DFT results

## CrRh (P4/mmm), (110) surface, 7.4 Å film
r2SCAN+rVV10 results
E_vac − EF: 4.56 eV

## RuRh4Pt4, (100) film, about 8 Å thick (on the ordered crystal's own axes), with Pd for the outermost Pt
HSE06 results
E_vac − EF: 4.31 eV